Computed values

rock salt rubidium iodide / r2SCAN+rVV10 / mean Bader basin volume (Rb) 30.8 Å³ / mean Bader basin volume (I) 64.5 Å³
orthorhombic Ba₂AuTe₃ (Cmcm) / r2SCAN+rVV10 / mean Bader basin volume (Ba) 28.8 Å³ / mean Bader basin volume (Au) 27.8 Å³ / mean Bader basin volume (Te) 43.8 Å³
monoclinic YPtAl (P2₁/m) / r2SCAN meta-GGA / mean Bader basin volume (Y) 15.1 Å³ / mean Bader basin volume (Pt) 34.3 Å³ / mean Bader basin volume (Al) 9.6 Å³
orthorhombic Ca₃BrCl₅ (Cmmm) / r2SCAN+rVV10 / mean Bader basin volume (Ca) 13.3 Å³ / mean Bader basin volume (Br) 41.1 Å³ / mean Bader basin volume (Cl) 35.6 Å³
trigonal AcCrOsO₆ (P312) / r2SCAN+U / mean Bader basin volume (Cr) 7.5 Å³ / mean Bader basin volume (Ac) 22.5 Å³ / mean Bader basin volume (Os) 10.2 Å³ / mean Bader basin volume (O) 13.9 Å³
tetragonal Li₂TlGaO₄ (I4̄2m) / r2SCAN meta-GGA / mean Bader basin volume (Li) 3.0 Å³ / mean Bader basin volume (Tl) 18.8 Å³ / mean Bader basin volume (Ga) 8.9 Å³ / mean Bader basin volume (O) 15.4 Å³
tetragonal Na₅Al₃F₁₄ (P4/mnc) / r2SCAN meta-GGA / mean Bader basin volume (Na) 8.5 Å³ / mean Bader basin volume (Al) 3.0 Å³ / mean Bader basin volume (F) 14.2 Å³
orthorhombic Sr₂AuZn (Amm2) / r2SCAN meta-GGA / mean Bader basin volume (Sr) 23.2 Å³ / mean Bader basin volume (Au) 41.3 Å³ / mean Bader basin volume (Zn) 33.5 Å³
MnP-type ZrTe (Pnma) / r2SCAN meta-GGA / mean Bader basin volume (Zr) 17.4 Å³ / mean Bader basin volume (Te) 32.2 Å³
hexagonal Hf₄SnAsN₂ (P6̄m2) / r2SCAN meta-GGA / mean Bader basin volume (Hf) 13.4 Å³ / mean Bader basin volume (Sn) 27.1 Å³ / mean Bader basin volume (As) 21.9 Å³ / mean Bader basin volume (N) 12.6 Å³
rhombohedral Mg₂AgAu₄Al (R3̄m) / r2SCAN meta-GGA / mean Bader basin volume (Mg) 5.5 Å³ / mean Bader basin volume (Ag) 17.5 Å³ / mean Bader basin volume (Au) 25.1 Å³ / mean Bader basin volume (Al) 7.2 Å³
YMg30CrO32 (P4/mmm) / r2SCAN+U / mean Bader basin volume (Y) 11.0 Å³ / mean Bader basin volume (Mg) 4.5 Å³ / mean Bader basin volume (Cr) 11.2 Å³ / mean Bader basin volume (O) 14.3 Å³
orthorhombic Cu₈Ag (Immm) / r2SCAN meta-GGA / mean Bader basin volume (Cu) 11.7 Å³ / mean Bader basin volume (Ag) 15.8 Å³
trigonal LaPtCrO₆ (P3̄1c) / r2SCAN meta-GGA / mean Bader basin volume (La) 19.2 Å³ / mean Bader basin volume (Pt) 12.2 Å³ / mean Bader basin volume (Cr) 6.4 Å³ / mean Bader basin volume (O) 13.1 Å³
orthorhombic GdPt (Pnma) / r2SCAN meta-GGA / mean Bader basin volume (Gd) 17.4 Å³ / mean Bader basin volume (Pt) 27.8 Å³
monoclinic CaInSn (P2₁/c) / r2SCAN meta-GGA / mean Bader basin volume (Ca) 16.2 Å³ / mean Bader basin volume (In) 31.1 Å³ / mean Bader basin volume (Sn) 40.1 Å³